Simulation summary

At the HSE level, orthorhombic CsKNaLiTe2 (Pmm2, orthorhombic) (remark: doubtful: it includes the strain energy of another functional's geometry) shows a CsKNa2Te2–CsKLi2Te2 mixing energy (P4mm endmembers as reference) of 19.72 meV atom⁻¹.